First-principles data

the aqueous cleavage of the Al-O bond of Al(OH)2(H2O)-OSi(OH)3 (a cluster model of a silicate of Al) by HF with H3O⁺, 3 further explicit waters, etchant at 1 mol/L, its parts already together, a path on which the metal first binds the new group; ωB97M-V/SMD//B3LYP-D4 (remark: this method missed its lab check; includes the metal's uptake of water; the metal may hold too few waters; forms with a further bridge, which can be much lower, were left out); ΔGRC relative to isolated reactants (T = 25 °C): -39.2 kJ/mol; Gibbs free energy difference ΔG at 25 °C of transition state 1 (Al-F formation accompanied by H transfer) with respect to the sum of the isolated reactants: -13.4 kJ/mol; Gibbs free energy of the first intermediate (bond intact, new non-water ligand on the metal) relative to the separated reactants at 25 °C: -102.8 kJ/mol; TS2 free energy vs. free reactants (2 H transfers, 25 °C): -60.3 kJ/mol; G(INT2) − G(separated reactants) at 25 °C (bond intact, new non-aqua ligand on the metal): -69.3 kJ/mol; ΔG(separated reactants → Al-O cleavage TS3) at 25 °C: -26.2 kJ/mol
aqueous cleavage of the Si-Si bond of Si(AsH2)(SiH3)(OH)-SiH3 (a cluster model of silicon with arsenic) by HF, 3 added explicit waters, c(etchant) = 1 mol/L, along the associative path; LC-ωPBE-D3(BJ)/SMD//B3LYP-D4 (remark: this method missed its lab check); ΔGRC relative to isolated reactants (T = 25 °C): 16.1 kJ/mol; relative Gibbs free energy of TS1 (Si-F bond forming and 2 H transfers, 25 °C, separated reactants set to zero): 58.6 kJ/mol; ΔGIM relative to the sum of the isolated reactants (adduct intermediate, T = 25 °C): 51.5 kJ/mol; ΔG‡ of TS2 for Si–Si scission with 2 H transfers at 25 °C, measured from the separated reactants: 111.7 kJ/mol; Gibbs free energy change from the separated reactants to the product complex at 25 °C: -74.7 kJ/mol
acid hydrolysis of the Ta–O bond in the Ta2O5 cluster model TaO(OH)2-OTaO(OH)2 by aqueous H3O⁺, 2 more waters included explicitly, 1 mol dm⁻³ etchant, proceeds by hydrolysis; r2SCAN-D4/SMD//B3LYP-D4 (remark: this method missed its lab check; includes the metal's uptake of water; the metal may hold too few waters; forms with a further bridge, which can be much lower, were left out); ΔGRC relative to isolated reactants (T = 25 °C): -58.5 kJ/mol; Gibbs free energy of activation for Ta–O bond cleavage at 25 °C relative to the separated reactants: 6.7 kJ/mol; Gibbs free energy change from the separated reactants to the product complex at 25 °C: -24.5 kJ/mol
combined attack of HF and H3O⁺ on a Ge(SiH3)(OH)2-SiH3 cluster representing SiGe with Ge–Si bond rupture in aqueous medium, 3 more waters included explicitly, 1 mol dm⁻³ etchant with its components already associated, proceeds associatively; ωB97M-V/SMD//B3LYP-D4 (remark: this method missed its lab check); ΔGRC relative to isolated reactants (T = 25 °C): 9.2 kJ/mol; Gibbs free energy difference ΔG at 25 °C of transition state 1 (Ge-F formation accompanied by H transfer) with respect to the sum of the isolated reactants: 11.6 kJ/mol; ΔG of the first intermediate (adduct) vs. separated reactants at 25 °C: -2.9 kJ/mol; relative free energy of the bond-cleaved second intermediate bearing a new group on its center (25 °C, sum of isolated reactants set to zero): 159.0 kJ/mol; Gibbs free energy change from the separated reactants to the product complex at 25 °C: -31.1 kJ/mol
breaking of the Sn-O bond in a cluster model of SnO2, Sn(OH)3-OSn(OH)3, on reaction with F⁻ in the aqueous phase, explicit solvation by 4 further H2O, 1 mol dm⁻³ etchant, mechanism in which the metal first coordinates the new ligand; ωB97M-V/SMD//B3LYP-D4 (remark: this method missed its lab check; includes the metal's uptake of water; the metal may hold too few waters; forms with a further bridge, which can be much lower, were left out); ΔGRC relative to isolated reactants (T = 25 °C): -86.1 kJ/mol; relative Gibbs free energy of TS1 (Sn-F bond forming and 2 H transfers, 25 °C, separated reactants set to zero): -37.3 kJ/mol; Gibbs free energy of the first intermediate (bond intact, new non-water ligand on the metal) relative to the separated reactants at 25 °C: -67.2 kJ/mol; TS2 free energy vs. free reactants (2 H transfers, 25 °C): -61.5 kJ/mol; G(INT2) − G(separated reactants) at 25 °C (bond intact, new non-aqua ligand on the metal): -106.4 kJ/mol; ΔG(separated reactants → Sn-O cleavage TS3) at 25 °C: -63.5 kJ/mol
Si–N scission reaction between F⁻ and a water-solvated silicon nitride cluster (Si(OH)3-NHSiH3), 3 added explicit waters, c(etchant) = 1 mol/L, along the associative path; r2SCAN-D4/SMD//B3LYP-D4 (remark: this method missed its lab check); ΔGRC relative to isolated reactants (T = 25 °C): 3.3 kJ/mol; activation free energy from the separated reactants to the first transition state (Si–F bond formation) at 25 °C: 36.4 kJ/mol; ΔG of the first intermediate (adduct) vs. separated reactants at 25 °C: 24.1 kJ/mol; TS2 free energy referenced to the free reactants (H-transfer step, T = 25 °C): 48.3 kJ/mol; ΔG of the second intermediate vs. separated reactants (adduct, 25 °C): 46.4 kJ/mol; ΔG(INT3, adduct) vs. separated reactants at 25 °C: 33.2 kJ/mol
breaking of the Si–N bond by two molecules of aqueous HF in a SiF3-NHSiH3 cluster representing silicon nitride, 3 more waters included explicitly, 1 mol dm⁻³ etchant with its components already associated, proceeds associatively; DLPNO-CCSD(T)/CBS//B3LYP-D4 plus ωB97M-V/SMD solvation (remark: this method missed its lab check); ΔGRC relative to isolated reactants (T = 25 °C): 33.7 kJ/mol; Gibbs free energy difference ΔG at 25 °C of transition state 1 (Si-F formation accompanied by H transfer) with respect to the sum of the isolated reactants: 38.9 kJ/mol; ΔG of the first intermediate (adduct) vs. separated reactants at 25 °C: 16.2 kJ/mol; ΔG of the second intermediate vs. separated reactants (adduct, 25 °C): -19.4 kJ/mol; TS3 free energy relative to the reactants at infinite separation (Si-F bond-forming step with H transfer, T = 25 °C): -7.2 kJ/mol; ΔG(INT3, adduct) vs. separated reactants at 25 °C: -60.1 kJ/mol
aqueous cleavage of the Al-N bond of [Al(OH)3-NH2]⁻ (a cluster model of AlN in an alkali) by HF with H3O⁺, 3 extra explicit H2O, [preassociated etchant] = 1 M, via initial coordination of the entering group to the metal; LC-ωPBE-D3(BJ)/SMD//B3LYP-D4 (remark: this method missed its lab check; includes the metal's uptake of water; the metal may hold too few waters); ΔGRC relative to isolated reactants (T = 25 °C): -131.6 kJ/mol; relative Gibbs free energy of TS1 (Al-F bond forming and 3 H transfers, 25 °C, separated reactants set to zero): -108.8 kJ/mol; G_rel of the intermediate after coordination of a new non-water ligand to the metal and before bond cleavage (25 °C, reference: separated reactants): -169.8 kJ/mol; ΔG_TS2 relative to the free reactants (Al-N breaking, T = 25 °C): -140.1 kJ/mol; Gibbs free energy change from the separated reactants to the product complex at 25 °C: -180.5 kJ/mol
breaking of the Sn-O bond in a cluster model of SnO2, Sn(OH)3-OSn(OH)3, on reaction with HF2⁻ in the aqueous phase, explicit solvation by 3 further H2O, 1 mol dm⁻³ etchant, mechanism in which the metal first coordinates the new ligand; LC-ωPBE-D3(BJ)/SMD//B3LYP-D4 (remark: this method missed its lab check; includes the metal's uptake of water; the metal may hold too few waters; forms with a further bridge, which can be much lower, were left out); ΔGRC relative to isolated reactants (T = 25 °C): -44.8 kJ/mol; Gibbs free energy difference ΔG at 25 °C of transition state 1 (Sn-F formation accompanied by H transfer) with respect to the sum of the isolated reactants: -32.6 kJ/mol; Gibbs free energy of the first intermediate (bond intact, new non-water ligand on the metal) relative to the separated reactants at 25 °C: -81.9 kJ/mol; Gibbs free energy of TS2 (Sn–F bond formation with H transfer) relative to the separated reactants at 25 °C: -46.2 kJ/mol; G(INT2) − G(separated reactants) at 25 °C (bond intact, new non-aqua ligand on the metal): -113.6 kJ/mol; ΔG(separated reactants → Sn-O cleavage TS3) at 25 °C: -69.1 kJ/mol
the aqueous cleavage of the Si-H bond of SiH(SiH3)2-H (a cluster model of silicon) by HF2⁻, 6 further explicit waters, etchant at 1 mol/L, associative path; PBE0-D3(BJ)/SMD//B3LYP-D4 (remark: this method missed its lab check); ΔGRC relative to isolated reactants (T = 25 °C): 32.2 kJ/mol; activation free energy from the separated reactants to the first transition state (Si–F bond formation) at 25 °C: 82.2 kJ/mol; ΔGIM relative to the sum of the isolated reactants (adduct intermediate, T = 25 °C): 68.0 kJ/mol; G_rel of the second TS (Si–H bond rupture with H transfer, 25 °C, zero at the isolated reactants): 83.0 kJ/mol; Gibbs free energy change from the separated reactants to the product complex at 25 °C: -15.8 kJ/mol
aqueous reaction of water with the GeO2 model cluster Ge(OH)3-OGe(OH)3 that breaks the Ge–O bond, 3 additional explicit water molecules, pure water, associative mechanism; r2SCAN-D4/SMD//B3LYP-D4 (remark: this method missed its lab check); ΔGRC relative to isolated reactants (T = 25 °C): -7.4 kJ/mol; ΔG of the first intermediate (adduct) vs. separated reactants at 25 °C: 20.5 kJ/mol; ΔG of the second intermediate vs. separated reactants (adduct, 25 °C): 31.0 kJ/mol; ΔG(INT3, adduct) vs. separated reactants at 25 °C: 20.7 kJ/mol; ΔG‡ of TS4 (Ge–O bond scission) measured from the separated reactants at 25 °C: 25.5 kJ/mol; Gibbs free energy change from the separated reactants to the product complex at 25 °C: 1.8 kJ/mol
aqueous-phase oxidation of GeH2(SiH3)-SiH3 (a cluster representing SiGe) at the Ge-Si bond by the HO2⁻ ion, microsolvated by 2 additional H2O, c(etchant) = 1 mol/L, oxidation in multiple steps; LC-ωPBE-D3(BJ)/SMD//B3LYP-D4 (remark: this method missed its lab check); ΔGRC relative to isolated reactants (T = 25 °C): 30.9 kJ/mol; free energy of the intermediate before bond cleavage with respect to the isolated reactants at 25 °C: 31.6 kJ/mol; Gibbs energy of the second transition state relative to the separated reactants (Ge-O forms, Ge-Si breaks and O-O breaks, 25 °C): 74.1 kJ/mol; Gibbs free energy change from the separated reactants to the product complex at 25 °C: -404.6 kJ/mol
TaO(OH)2-OTaO(OH)2 + 2 HF reaction (aqueous, Ta-O cleavage, Ta2O5 cluster model), 3 extra explicit H2O, [preassociated etchant] = 1 M, via initial coordination of the entering group to the metal; r2SCAN-D4/SMD//B3LYP-D4 (remark: this method missed its lab check; includes the metal's uptake of water; the metal may hold too few waters; forms with a further bridge, which can be much lower, were left out); ΔGRC relative to isolated reactants (T = 25 °C): -83.5 kJ/mol; Gibbs free energy difference ΔG at 25 °C of transition state 1 (Ta-F formation accompanied by H transfer) with respect to the sum of the isolated reactants: -69.1 kJ/mol; Gibbs free energy of the first intermediate (bond intact, new non-water ligand on the metal) relative to the separated reactants at 25 °C: -132.6 kJ/mol; G_rel(TS2) at 25 °C (Ta–F bond making, isolated reactants = 0): -85.7 kJ/mol; G(INT2) − G(separated reactants) at 25 °C (bond intact, new non-aqua ligand on the metal): -101.2 kJ/mol; Gibbs free energy of the third intermediate (bond intact, new non-water ligand on the metal) relative to the separated reactants at 25 °C: -169.0 kJ/mol
GeH3-H oxidation at the Ge-H bond (oxidant: HO2⁻, solvent: water), single-step oxidation in 1 M etchant, 3 extra water molecules treated explicitly; LC-ωPBE-D3(BJ)/SMD//B3LYP-D4 (remark: this method missed its lab check); ΔGRC relative to isolated reactants (T = 25 °C): 15.8 kJ/mol; Gibbs energy of the transition state relative to the separated reactants (Ge-O forms, H-O forms, Ge-H breaks, O-O breaks and H transfer, 25 °C): 163.2 kJ/mol; Gibbs free energy change from the separated reactants to the product complex at 25 °C: -341.8 kJ/mol
cleavage of the Ge–H bond in the SiGe cluster model GeH(SiH3)(OH)-H by aqueous F⁻, 3 added explicit waters, c(etchant) = 1 mol/L, along the associative path; r2SCAN-D4/SMD//B3LYP-D4 (remark: this method missed its lab check); ΔGRC relative to isolated reactants (T = 25 °C): 20.0 kJ/mol; ΔG of the first intermediate (adduct) vs. separated reactants at 25 °C: 40.0 kJ/mol; relative free energy of the bond-cleaved second intermediate bearing a new group on its center (25 °C, sum of isolated reactants set to zero): 127.5 kJ/mol; ΔG(TS3, H transfer) vs. separated reactants at 25 °C: 121.7 kJ/mol; Gibbs free energy change from the separated reactants to the product complex at 25 °C: 20.5 kJ/mol
Ge-Ge bond cleavage in Ge(OH)3-GeH3 (a cluster model of germanium) by OH⁻ in aqueous solution, 3 added explicit waters, c(etchant) = 1 mol/L, along the associative path; PBE0-D3(BJ)/SMD//B3LYP-D4 (remark: this method missed its lab check); ΔGRC relative to isolated reactants (T = 25 °C): 6.6 kJ/mol; activation free energy from the separated reactants to the first transition state (Ge–O bond formation) at 25 °C: 36.8 kJ/mol; ΔG of the first intermediate (adduct) vs. separated reactants at 25 °C: 16.7 kJ/mol; Gibbs free energy ΔG at 25 °C of the second transition state, in which the Ge–Ge bond breaks, referenced to infinitely separated reactants: 65.9 kJ/mol; relative free energy of the bond-cleaved second intermediate bearing a new group on its center (25 °C, sum of isolated reactants set to zero): 58.3 kJ/mol; ΔG(TS3, H transfer) vs. separated reactants at 25 °C: 74.0 kJ/mol